Computed values

At the vdW-DF-cx level, TiVGe (P4/nmm) shows an electronic density of states near the Fermi level (within about 0.2 eV) of 0.589 states/eV per atom.